orthorhombic Ir2PdNi3Si3 [Amm2]
functional: r2SCAN+rVV10
remark: doubtful: it includes the strain energy of another functional's geometry
alloy formation enthalpy from the P-62m parent compounds PdNiSi and IrNiSi: -6.763 meV/atom